First-principles data

When a neutral V_{B} center in BN (boron nitride) (space group #36) (+1% biaxial (11-20) strain, 32-atom supercell, N-rich conditions) is calculated with PBEsol, the formation energy is 5.40 eV.

We ran rSCAN on the (110) zinc blende boron phosphide surface (11.3 Å thick) (remark: doubtful: it includes the strain energy of another functional's geometry) and found that its surface energy is 2.10 J/m².

When Pt3PdGeSi3 (space group Pm) is calculated with PBEsol, the lattice constant a is 5.621 Å, the lattice constant b is 3.587 Å, the lattice constant c is 6.003 Å and the β of the conventional cell is 90.09 °.

When the (111) surface of Sn (space group Fm-3m) (11.2 Å film) is calculated with PBE, the surface energy is 0.28 J/m². When Sn (I41/amd) is measured, the mean surface energy is 0.685 J/m² (at the melting point).

When a Ga_{Sn} center in dolomite-type B2CaO6Sn (1/4 substitution) is calculated with PBE, the lattice constant a is 4.894 Å, the lattice constant c is 16.33 Å, the mean distance from the doped site to its 6 nearest neighbours is 2.031 Å and the change in volume per atom is -1.113 %.

We ran LDA on a S_{Se} center (next to 3 Bi) in Bi2MnSe2Te2 (space group #1) (1/8 substitution) and found that its calculated widest gap near the Fermi level is 0.568 eV and its calculated gap between filled and empty levels is 0.568 eV.

When a neutral Ga_{i} center in CuAu-ordered AsGa2Sb (space group #115) (calculated in a cell of 32 atoms) is calculated with PBE, the calculated gap between filled and empty levels is 0.000 eV.

When the (001) Mo5W2 surface (space group #12) (15.7 Å thick) is calculated with PBE, the surface energy is 3.16 J/m².